Relaxed structures from a DFT study of these cases:
- C on O's site with added H near the interface of amorphous Al2O3 on amorphous InGa3Zn2O8
- C on O's site near the interface of amorphous Al2O3 on amorphous InGa3Zn2O8

They can include metastable forms and reference structures, such as a clean host or a free molecule. Learned potentials proposed many of the starting structures, and made any amorphous part.

A periodic cell (Al52CGa30In10O157Zn20, charge +2), relaxed in r2SCAN:
270
Lattice="11 0 0 0 11 0 0 0 25.3497" pbc="T T T"
Ga 8.28 3.925 0.246
O 7.851 9.38 0.208
O 0.295 9.896 0.282
In 2.518 3.848 0.366
O 5.498 7.102 0.425
Zn 7.512 0.325 0.634
Zn 3.659 0.655 0.699
Ga 5.516 5.208 0.92
Ga 9.572 9.099 0.927
Ga 3.405 7.274 1
O 8.883 5.495 1.085
O 5.884 3.229 1.158
O 3.654 5.404 1.159
O 1.5 7.706 1.212
In 10.947 6.182 1.268
O 8.971 2.85 1.597
O 3.044 2.292 1.662
Zn 10.912 2.877 1.675
O 3.295 10.089 1.736
O 0.377 1.007 1.756
Zn 1.447 9.68 1.905
O 6.256 0.379 2.145
O 8.981 10.569 2.109
O 0.713 4.473 2.342
O 9.829 7.795 2.33
Ga 6.037 2.123 2.594
O 5.981 5.548 2.749
Zn 8.249 6.41 2.725
O 3.938 7.776 2.746
O 7.186 8.025 2.928
Ga 10.289 0.384 3.133
Zn 8.691 3.679 3.278
Ga 2.814 2.019 3.441
Ga 5.606 7.301 3.384
In 7.272 10.024 3.408
Ga 3.848 9.882 3.456
O 0.364 9.831 3.591
O 4.642 2.567 3.837
O 7.265 2.467 3.929
Zn 4.742 4.604 3.863
O 0.911 6.723 3.873
Ga 10.673 8.077 3.959
O 2.86 0.357 4.14
Ga 1.237 4.819 4.074
O 9.987 1.849 4.269
O 8.684 5.27 4.274
Zn 2.756 7.142 4.268
O 5.424 9.732 4.376
O 1.744 2.959 4.561
O 3.087 5.233 4.67
O 8.604 10.674 4.912
O 2.953 8.902 5.005
Zn 1.592 10.333 5.119
Ga 8.284 1.52 5.19
O 5.206 7.214 5.199
Ga 5.464 2.477 5.544
O 5.878 4.288 5.594
O 9.988 7.996 5.631
Zn 10.684 2.901 5.84
O 0.487 4.698 5.817
Ga 4.607 8.835 5.972
O 6.623 1.17 6.111
In 7.783 5.007 6.18
Zn 4.779 5.84 6.422
O 8.726 2.883 6.472
In 2.414 3.868 6.516
Zn 10.697 6.318 6.579
O 4.026 2.45 6.724
In 9.051 9.562 6.667
O 0.526 10.284 6.677
O 4.485 10.435 6.969
O 7.027 9.16 7.218
O 0.925 2.466 7.424
Ga 6.258 10.819 7.355
O 9.128 5.763 7.495
O 1.264 7.037 7.496
Zn 1.472 0.599 7.709
O 6.279 5.993 7.694
O 3.609 5.082 7.755
O 4.17 8.028 7.782
Ga 0.781 8.736 7.763
O 8.802 0.265 8.051
Ga 4.385 1.921 8.441
In 7.991 2.224 8.428
O 10.022 8.835 8.451
Ga 3.8 9.775 8.648
O 6.075 1.167 8.685
Zn 2.841 6.699 8.664
In 6.123 7.815 8.794
O 3.089 0.724 8.864
O 1.973 9.49 8.898
Ga 5.414 4.813 8.973
O 7.087 3.969 9.141
Ga 0.339 2.743 9.194
Zn 8.722 5.103 9.242
O 9.608 3.212 9.51
O 5.415 9.692 9.62
O 0.202 0.886 9.682
O 4.455 3.275 9.684
Ga 9.559 10.935 9.737
O 1.602 3.952 9.806
Ga 9.4 7.909 9.909
O 4.838 6.27 10.017
O 7.665 7.377 10.128
Zn 1.818 0.011 10.315
O 9.964 6.235 10.379
Zn 6.264 0.224 10.494
O 8.18 0.959 10.581
O 2.135 6.864 10.634
Ga 3.037 3.323 10.848
O 9.87 9.481 10.933
In 0.685 5.427 11.106
O 2.924 9.814 11.285
O 2.426 1.71 11.506
In 9.08 2.6 11.628
Ga 4.306 6.184 11.771
Zn 7.728 6.32 11.847
Ga 2.187 8.28 11.849
O 10.978 3.546 11.925
O 5.352 0.882 12.108
O 3.5 4.509 12.196
O 8.14 4.396 12.253
Zn 3.608 0.183 12.445
O 5.931 6.112 12.667
O 10.302 1.148 12.831
Ga 1.091 1.578 12.815
Ga 9.965 9.149 12.759
O 3.542 7.519 12.889
O 8.419 8.058 12.909
O 0.662 8.338 13.012
O 0.568 5.715 13.267
O 1.923 0.049 13.492
Ga 6.389 1.143 13.555
Al 0.142 4.077 13.605
O 7.995 2.068 13.655
Zn 4.383 3.961 13.852
Al 8.02 4.035 13.987
O 1.365 2.903 14.051
Ga 7.429 8.836 14.232
Al 0.642 7.084 14.334
O 9.681 10.034 14.35
O 6.785 10.503 14.296
Al 6.021 6.224 14.4
Ga 9.549 0.991 14.586
O 9.706 3.978 14.572
O 7.744 5.827 14.655
Al 3.691 7.583 14.686
C 6.189 3.784 14.887
O 4.339 5.86 14.945
O 5.862 7.902 14.92
Al 2.065 10.552 15.145
O 2.12 6.818 15.235
O 3.358 9.308 15.165
O 5.495 1.383 15.253
O 10.304 7.464 15.421
O 3.292 3.518 15.635
O 2.63 1.113 15.814
Al 1.501 2.575 15.848
O 10.709 1.928 15.909
Al 2.712 5.216 15.907
Al 8.716 6.687 15.922
O 8.154 8.465 16.002
Al 9.967 9.204 15.988
Al 6.627 0.182 16.064
O 8.458 0.379 16.062
O 6.002 3.99 16.14
O 0.688 9.872 16.053
Al 4.136 2.061 16.154
O 0.934 4.327 16.197
Al 10.084 3.727 16.364
O 8.354 3.084 16.709
O 5.717 9.855 16.718
Al 4.053 9.433 16.817
O 9.229 5.301 16.887
Al 6.294 8.106 16.861
O 6.989 6.403 17.075
Al 7.499 4.597 17.171
O 4.315 7.734 17.157
Al 8.416 1.515 17.406
O 2.871 10.329 17.635
O 6.753 1.108 17.697
O 2.799 5.395 17.651
O 1.677 2.485 17.843
Al 1.153 9.665 17.801
O 4.266 1.778 17.906
O 10.276 9.179 18.088
O 10.445 3.502 18.22
Al 1.343 4.383 18.24
O 1.542 7.989 18.191
Al 3.058 7.043 18.254
Al 2.682 0.99 18.389
O 6.848 8.438 18.524
O 0.886 0.224 18.635
O 0.287 5.757 18.608
O 9.466 0.974 18.652
Al 0.04 1.877 18.668
O 7.641 4.774 18.947
Al 9.617 5.079 18.919
Al 7.385 6.779 18.929
Al 5.675 1.621 18.979
O 9.129 6.886 19.033
Al 10.883 7.441 18.969
Al 9.586 10.337 19.379
O 4.642 9.193 19.737
Al 6.368 9.659 19.763
O 3.563 6.755 19.903
O 1.979 4.199 20.04
O 2.965 0.682 20.107
O 6.235 2.873 20.107
O 6.085 6.369 20.08
O 5.973 0.434 20.239
O 8.094 10.028 20.178
O 0.506 1.9 20.365
Al 1.143 0.147 20.54
Al 6.275 4.637 20.492
O 1.92 9.485 20.536
O 9.856 4.725 20.652
O 0.189 7.411 20.722
Al 3.023 5.398 20.837
Al 4.973 7.633 20.843
Al 3.581 10.096 20.839
O 10.501 10.408 20.849
Al 1.408 3.028 21.264
O 4.479 4.489 21.325
O 6.404 8.698 21.391
Al 6.758 1.649 21.479
Al 0.112 5.765 21.553
Al 1.692 8.05 21.59
O 8.405 2.36 21.943
O 1.893 6.199 21.944
O 3.589 8.399 21.937
Al 7.797 9.627 21.892
O 7.292 4.866 21.993
Al 8.956 4.199 22.091
O 1.173 0.289 22.342
O 2.738 2.47 22.328
O 0.478 3.988 22.386
O 4.035 10.932 22.469
Al 4.252 3.312 22.615
Al 10.731 10.188 22.633
O 7.09 0.116 22.66
O 5.724 2.369 22.777
O 9.861 5.944 22.847
O 5.155 6.624 22.832
O 9.202 9.067 22.783
Al 2.618 0.827 23.064
O 0.838 8.749 23.081
Al 6.62 5.824 23.326
Al 4.262 7.982 23.503
Al 5.484 10.849 23.489
Al 8.829 1.766 23.568
Al 9.34 7.449 23.563
O 10.1 0.567 23.922
O 9.339 3.6 23.936
O 7.629 7.143 23.961
Al 0.101 4.017 24.072
O 5.488 9.171 24.085
O 4.167 3.523 24.376
O 2.941 7.954 24.642
O 2.216 0.578 24.731
Al 5.794 2.604 24.708
O 6.653 4.625 24.709
O 7.592 1.948 24.835
Al 1.105 8.357 24.814
O 5.217 0.874 24.902
O 0.967 5.206 25.008
O 10.31 7.692 25.029
Al 6.658 8.213 25.025
O 0.624 2.64 25.08
Al 0.505 0.763 25.249

A periodic cell (Al52CGa30In10O157Zn20, charge +2), relaxed in r2SCAN:
270
Lattice="11 0 0 0 11 0 0 0 25.3497" pbc="T T T"
Ga 8.371 3.916 0.232
O 7.873 9.391 0.23
O 0.294 9.918 0.297
In 2.532 3.909 0.433
Zn 7.55 0.339 0.723
Zn 3.62 0.687 0.694
O 5.609 7.194 0.705
Ga 9.592 9.108 0.93
Ga 5.552 5.237 0.969
Ga 3.463 7.347 0.995
O 5.808 3.206 1.215
O 3.695 5.473 1.169
O 8.953 5.477 1.152
O 1.535 7.734 1.197
In 10.989 6.206 1.25
O 8.983 2.835 1.62
O 2.998 2.301 1.683
Zn 10.928 2.89 1.689
O 3.302 10.117 1.744
O 0.373 1.011 1.77
Zn 1.456 9.697 1.907
O 8.981 10.567 2.148
O 6.264 0.365 2.199
O 0.778 4.482 2.335
O 9.865 7.81 2.329
Ga 6.029 2.111 2.632
O 6.009 5.515 2.812
Zn 8.301 6.42 2.75
O 3.945 7.826 2.784
Ga 10.292 0.401 3.145
O 7.255 8.006 3.115
Zn 8.674 3.7 3.268
Ga 5.625 7.287 3.356
Ga 2.804 2.021 3.461
Ga 3.867 9.882 3.46
In 7.283 10.021 3.47
O 0.369 9.845 3.597
O 4.63 2.563 3.869
Zn 4.75 4.596 3.901
O 0.931 6.734 3.892
O 7.263 2.481 3.961
Ga 10.695 8.09 3.965
Ga 1.247 4.829 4.083
O 2.877 0.36 4.155
O 9.995 1.853 4.292
O 8.722 5.262 4.304
Zn 2.784 7.147 4.291
O 5.422 9.784 4.429
O 1.735 2.958 4.591
O 3.091 5.227 4.695
O 2.951 8.909 5.042
O 8.612 10.695 4.964
Zn 1.595 10.329 5.095
Ga 8.296 1.544 5.216
O 5.175 7.223 5.188
Ga 5.456 2.471 5.565
O 5.873 4.278 5.645
O 10.063 8.051 5.667
Zn 10.71 2.911 5.83
O 0.505 4.715 5.837
Ga 4.611 8.849 5.978
O 6.635 1.194 6.151
In 7.799 5 6.187
Zn 4.796 5.867 6.438
O 8.749 2.894 6.508
In 2.431 3.903 6.529
Zn 10.724 6.342 6.583
O 4.001 2.423 6.738
In 9.082 9.584 6.701
O 0.622 10.346 6.713
O 4.511 10.433 7.026
O 7.062 9.169 7.238
O 0.943 2.46 7.431
Ga 6.294 10.825 7.37
O 9.145 5.799 7.485
O 1.276 7.072 7.515
Zn 1.684 0.667 7.574
O 6.311 5.994 7.69
O 3.623 5.109 7.782
O 4.213 8.021 7.804
Ga 0.843 8.789 7.763
O 8.819 0.277 8.077
Ga 4.433 1.896 8.441
In 7.997 2.223 8.46
O 10.104 8.935 8.506
O 6.1 1.142 8.724
Zn 2.838 6.727 8.668
Ga 3.856 9.748 8.705
In 6.175 7.824 8.779
O 3.11 0.728 8.89
Ga 5.457 4.827 8.973
O 2.044 9.427 8.961
Ga 0.327 2.682 9.185
O 7.127 3.986 9.171
Zn 8.812 5.091 9.214
O 9.626 3.217 9.55
O 4.483 3.283 9.643
O 5.443 9.666 9.706
O 0.162 0.9 9.841
O 1.546 3.939 9.8
Ga 9.55 10.917 9.773
Ga 9.52 7.935 9.928
O 4.967 6.282 10.053
O 7.765 7.445 10.053
O 10.086 6.248 10.333
Zn 1.803 10.975 10.283
Zn 6.266 0.225 10.597
O 8.172 0.976 10.59
Ga 3.026 3.291 10.734
O 2.246 6.824 10.712
O 9.835 9.49 11.023
In 0.722 5.36 11.178
O 2.901 9.83 11.343
O 2.364 1.738 11.478
In 9.056 2.594 11.646
Zn 7.827 6.328 11.642
Ga 4.247 6.297 11.733
Ga 2.183 8.294 11.902
O 5.17 1.073 11.98
O 3.47 4.565 12.028
O -0.001 3.455 12.108
O 8.309 4.559 12.111
Zn 3.522 0.235 12.474
Ga 0.942 1.629 12.713
O 6.017 6.542 12.663
O 8.503 7.824 12.903
Ga 9.867 9.102 12.857
O 10.129 1.172 12.99
O 3.522 7.524 12.971
O 0.624 8.312 13
O 0.661 5.649 13.294
Ga 5.793 2.035 13.366
O 1.813 0.127 13.509
O 7.575 2.474 13.471
Ga 6.822 8.301 13.48
O 6.7 10.066 13.613
Zn 3.525 3.774 13.733
Al 8.113 4.171 13.798
Al 0.236 4.059 13.868
O 1.542 2.827 14.002
Al 0.717 7.07 14.293
Al 5.926 5.889 14.376
C 5.744 3.836 14.545
O 9.754 9.953 14.5
O 9.64 3.842 14.592
O 7.711 5.679 14.685
Ga 9.641 0.818 14.753
O 4.169 5.671 14.817
Al 3.745 7.537 14.818
O 5.306 1.07 14.956
O 5.806 7.613 14.958
O 3.409 9.347 15.072
Al 2.08 10.538 15.12
Al 6.54 10.794 15.183
O 2.115 6.856 15.298
O 10.387 7.316 15.391
O 3.219 3.468 15.666
O 8.072 0.518 15.811
O 5.764 3.511 15.761
O 0.827 4.317 15.83
Al 8.804 6.574 15.803
O 2.629 1.074 15.942
Al 1.532 2.552 15.861
Al 2.592 5.195 15.877
O 10.719 1.874 15.959
Al 4.308 2.089 16.033
Al 10.022 8.993 16.047
O 8.272 8.25 16.108
O 0.753 9.788 16.062
Al 9.944 3.603 16.404
O 5.84 9.748 16.406
Al 6.547 8.068 16.712
Al 4.159 9.418 16.709
O 8.118 2.964 16.921
O 9.163 5.21 16.88
O 4.165 7.685 16.959
O 6.83 6.259 17.173
Al 7.495 4.584 17.331
Al 8.004 1.28 17.452
O 2.686 5.342 17.613
O 2.994 10.263 17.62
O 4.386 1.9 17.734
O 1.664 2.572 17.783
Al 1.258 9.651 17.782
Al 2.775 1.033 18.109
Al 3.013 7.014 18.148
O 10.305 9.142 18.064
O 10.426 3.482 18.202
O 1.53 7.979 18.215
O 6.621 0.593 18.292
O 9.45 0.84 18.415
Al 1.359 4.357 18.408
O 6.877 8.479 18.433
Al 0.012 1.823 18.547
O 1.024 0.248 18.587
O 0.265 5.728 18.62
Al 7.375 6.824 18.941
Al 9.607 5.061 19.008
Al 10.89 7.436 18.968
O 7.683 4.762 19.082
O 9.132 6.877 19.06
Al 5.271 1.535 19.259
Al 9.562 10.279 19.318
Al 6.474 10.023 19.37
O 4.8 9.353 19.619
O 3.496 0.932 19.781
O 3.6 6.799 19.774
O 6.1 2.895 20.143
O 2.038 4.241 20.095
O 6.087 6.412 20.092
O 8.075 10.053 20.173
O 0.587 1.929 20.251
Al 1.094 0.176 20.507
O 5.859 0.438 20.619
Al 6.262 4.681 20.554
Al 5.034 7.825 20.62
O 2.177 9.741 20.573
O 9.921 4.708 20.712
O 0.299 7.511 20.686
Al 3.875 10.409 20.736
Al 3.081 5.508 20.846
O 10.534 10.371 20.758
Al 1.424 3.042 21.281
O 4.494 4.588 21.395
Al 6.702 1.788 21.512
Al 1.828 8.171 21.548
O 6.374 8.608 21.547
Al 0.168 5.843 21.583
O 1.934 6.282 21.933
O 3.711 8.27 21.861
Al 7.725 9.593 21.867
O 8.377 2.357 21.979
O 7.3 4.885 22.045
Al 8.976 4.216 22.167
O 1.121 0.419 22.284
O 2.795 2.453 22.278
O 0.556 4.02 22.422
O 4.027 10.938 22.507
Al 10.724 10.198 22.601
Al 4.244 3.389 22.679
O 9.204 9.075 22.709
O 7.221 0.13 22.83
O 9.891 6.052 22.795
O 5.731 2.447 22.854
O 0.92 8.851 23.042
Al 2.593 0.833 23.068
Al 6.663 5.786 23.447
O 5.093 6.419 23.368
Al 8.569 1.393 23.484
Al 4.306 7.94 23.474
Al 5.493 10.83 23.542
Al 9.336 7.495 23.561
O 10.058 0.491 23.885
O 9.348 3.763 23.951
O 7.665 7.132 24.043
Al 0.111 3.991 24.093
O 5.492 9.159 24.125
O 4.13 3.501 24.436
O 2.978 8.036 24.633
O 2.176 0.56 24.718
Al 5.782 2.613 24.783
O 6.702 4.596 24.827
Al 1.148 8.41 24.792
O 5.203 0.877 24.926
O 7.604 1.933 24.878
O 0.988 5.192 25.015
O 10.354 7.73 24.999
O 0.587 2.615 25.095
Al 6.666 8.213 25.073
Al 0.47 0.769 25.251

A periodic cell (Al52CGa30In10O157Zn20, charge +3, net moment 1 μB), relaxed in r2SCAN:
270
Lattice="11 0 0 0 11 0 0 0 25.3497" pbc="T T T"
O 7.885 9.37 0.208
Ga 8.342 3.907 0.276
O 0.317 9.91 0.296
In 2.559 3.878 0.399
Zn 7.529 0.308 0.628
O 5.596 7.16 0.619
Zn 3.666 0.648 0.685
Ga 5.562 5.22 0.947
Ga 9.606 9.099 0.923
Ga 3.46 7.315 1.019
O 8.956 5.48 1.107
O 5.866 3.198 1.184
O 3.704 5.439 1.165
In 0 6.195 1.238
O 1.541 7.72 1.214
O 9.003 2.83 1.633
O 3.047 2.278 1.654
Zn 10.947 2.891 1.689
O 3.319 10.09 1.743
O 0.408 1.016 1.77
Zn 1.473 9.672 1.918
O 6.272 0.355 2.136
O 8.999 10.556 2.119
O 0.782 4.49 2.319
O 9.868 7.788 2.314
Ga 6.026 2.089 2.605
Zn 8.308 6.386 2.741
O 6.02 5.505 2.787
O 3.967 7.797 2.785
Ga 10.305 0.388 3.118
O 7.261 7.99 3.057
Zn 8.676 3.633 3.314
Ga 2.808 2.007 3.429
Ga 5.644 7.27 3.365
In 7.292 10.01 3.404
Ga 3.88 9.877 3.463
O 0.369 9.83 3.591
O 4.633 2.551 3.847
Zn 4.75 4.58 3.869
O 0.95 6.744 3.897
O 7.233 2.424 3.977
Ga 10.69 8.076 3.951
O 2.873 0.353 4.137
Ga 1.259 4.843 4.061
O 9.957 1.83 4.263
O 8.711 5.229 4.302
Zn 2.799 7.154 4.311
O 5.451 9.793 4.402
O 1.729 2.959 4.538
O 3.104 5.224 4.69
O 2.994 8.916 5.042
O 8.571 10.664 4.955
Zn 1.61 10.314 5.092
Ga 8.278 1.501 5.236
O 5.217 7.222 5.19
Ga 5.471 2.455 5.543
O 5.876 4.271 5.623
O 9.987 7.983 5.624
Zn 10.695 2.9 5.753
O 0.489 4.701 5.801
Ga 4.685 8.865 5.972
O 6.644 1.216 6.24
In 7.784 4.994 6.192
Zn 4.79 5.845 6.403
O 8.75 2.878 6.501
In 2.405 3.861 6.489
Zn 10.661 6.293 6.553
O 0.533 10.305 6.647
O 4 2.431 6.704
In 8.978 9.496 6.653
O 4.524 10.448 7.013
O 6.962 9.094 7.198
O 0.874 2.421 7.344
Ga 6.31 10.803 7.448
O 9.111 5.769 7.536
O 1.208 7.053 7.463
Zn 1.547 0.614 7.583
O 3.593 5.083 7.744
O 6.265 5.982 7.709
Ga 0.77 8.768 7.707
O 4.175 8.02 7.776
O 8.602 0.195 8.087
Ga 4.361 1.877 8.407
In 7.891 2.224 8.413
O 10.025 8.882 8.438
Zn 2.795 6.736 8.525
Ga 3.798 9.749 8.645
O 3.028 0.718 8.845
O 6.019 1.15 8.769
In 6.107 7.787 8.821
Ga 5.345 4.797 8.944
O 1.978 9.423 8.891
Ga 0.161 2.661 9.053
O 7.002 3.951 9.164
Zn 8.647 5.089 9.259
O 9.493 3.187 9.55
O 4.344 3.255 9.645
O 5.393 9.661 9.65
O 0.073 0.854 9.668
O 1.361 3.908 9.672
Ga 9.44 10.911 9.757
Ga 9.448 7.914 9.863
O 4.836 6.244 10.03
O 7.702 7.41 10.12
Zn 1.712 10.953 10.236
O 9.959 6.25 10.463
Zn 6.192 0.207 10.562
Ga 2.802 3.208 10.605
O 8.112 0.928 10.655
O 2.106 6.842 10.654
O 9.825 9.469 10.965
In 0.645 5.284 11.183
O 2.833 9.819 11.291
O 2.283 1.651 11.427
Ga 3.776 6.127 11.493
In 9.021 2.579 11.675
Zn 8.154 6.441 11.813
O 2.865 4.534 11.923
Ga 2.117 8.305 11.879
O 5.234 0.874 12.136
O 10.951 3.409 12.122
O 8.259 4.591 12.168
Zn 3.49 0.197 12.451
O 5.484 5.175 12.479
Ga 0.921 1.583 12.73
O 3.555 7.443 12.805
Ga 9.897 9.199 12.809
O 10.145 1.073 12.967
O 8.37 8.053 12.99
O 0.592 8.332 13.004
C 5.426 4.224 13.2
O 0.478 5.687 13.279
O 1.824 0.089 13.5
Ga 6.31 1.196 13.548
O 7.718 2.362 13.486
Zn 3.422 3.57 13.584
Al 8.002 4.131 13.839
Al 0.203 4.068 13.873
O 1.546 2.819 13.971
Al 0.614 7.078 14.313
Ga 7.229 8.761 14.262
O 6.759 10.519 14.269
O 9.704 9.965 14.479
O 9.599 3.927 14.594
Al 3.78 7.52 14.594
O 7.543 5.632 14.734
Ga 9.666 0.859 14.779
O 4.219 5.793 15.024
O 5.79 7.702 14.954
O 3.389 9.283 15.044
Al 2.051 10.524 15.128
O 2.109 6.88 15.168
O 5.579 1.567 15.252
O 10.267 7.353 15.418
Al 5.899 5.845 15.538
O 3.29 3.518 15.581
Al 1.596 2.555 15.846
O 0.861 4.347 15.773
Al 2.612 5.249 15.836
Al 8.677 6.586 15.848
O 10.75 1.949 15.921
O 2.433 1 16.017
O 8.112 8.368 15.988
O 0.726 9.738 16.042
Al 6.548 0.256 16.065
O 8.361 0.475 16.084
Al 10.01 9.063 16.052
Al 4.813 2.846 16.236
Al 9.996 3.671 16.379
O 5.926 4.208 16.405
O 5.738 9.824 16.623
Al 4.08 9.366 16.687
O 8.309 3.008 16.882
O 9.138 5.262 16.917
Al 6.383 8.182 16.916
O 6.873 6.407 17.07
O 4.343 7.703 17.168
Al 7.447 4.488 17.313
Al 8.262 1.441 17.576
O 2.7 5.387 17.584
O 2.978 10.234 17.611
O 4.35 2.104 17.718
O 1.693 2.635 17.773
Al 1.254 9.68 17.771
O 6.621 0.952 17.86
Al 2.821 1.073 17.929
O 10.28 9.176 18.053
O 10.491 3.535 18.195
Al 3.039 7.03 18.199
O 1.552 8.009 18.217
Al 1.384 4.395 18.395
O 1.029 0.265 18.576
O 9.537 0.944 18.627
Al 0.113 1.882 18.568
O 0.296 5.777 18.578
O 6.946 8.457 18.558
Al 9.639 5.1 18.928
O 7.655 4.827 19.041
Al 7.41 6.783 19.02
Al 10.916 7.462 18.97
Al 5.326 1.56 19.133
O 9.156 6.905 19.058
Al 9.608 10.31 19.359
O 3.553 0.906 19.648
O 4.732 9.236 19.667
O 3.559 6.758 19.835
Al 6.458 9.709 19.772
O 6.166 2.857 20.135
O 2.017 4.256 20.103
O 6.067 6.388 20.119
O 8.147 10.084 20.224
O 0.636 1.927 20.268
O 5.97 0.402 20.383
Al 1.112 0.175 20.488
Al 6.251 4.633 20.553
O 2.171 9.725 20.565
Al 3.832 10.42 20.627
O 9.93 4.755 20.651
O 0.312 7.5 20.698
Al 4.953 7.734 20.689
O 10.581 10.341 20.791
Al 3.062 5.47 20.896
Al 1.45 3.037 21.285
O 4.499 4.545 21.375
O 6.443 8.689 21.373
Al 6.778 1.681 21.5
Al 0.171 5.833 21.566
Al 1.832 8.163 21.571
O 8.442 2.369 21.937
O 3.686 8.234 21.918
Al 7.811 9.634 21.932
O 7.333 4.872 22.017
O 1.916 6.25 21.979
Al 9.014 4.223 22.093
O 1.159 0.418 22.276
O 2.814 2.451 22.279
O 0.506 3.977 22.398
O 4.066 10.953 22.402
Al 10.771 10.222 22.624
O 7.134 0.121 22.717
Al 4.289 3.345 22.653
O 5.772 2.414 22.812
O 9.891 5.979 22.819
O 9.255 9.078 22.767
Al 2.637 0.816 23.044
O 0.946 8.852 23.06
O 5.144 6.434 23.228
Al 6.695 5.773 23.412
Al 4.301 7.903 23.512
Al 5.499 10.818 23.48
Al 8.839 1.76 23.569
Al 9.371 7.466 23.566
O 10.129 0.566 23.907
O 9.373 3.605 23.942
O 7.681 7.137 23.991
Al 0.142 3.986 24.085
O 5.518 9.136 24.059
O 4.179 3.492 24.41
O 2.227 0.539 24.699
Al 5.813 2.583 24.741
O 2.989 8.003 24.662
O 6.73 4.601 24.794
Al 1.166 8.4 24.805
O 5.225 0.848 24.885
O 7.625 1.941 24.86
O 1.007 5.193 24.995
O 10.38 7.71 24.999
Al 6.68 8.2 25.04
O 0.652 2.622 25.097
Al 0.531 0.764 25.258
